Computed values

We ran DD-r2SCANH+SOC on PdS6F2 in C2/m and found that its calculated minimum vertical band gap is 2.971 eV.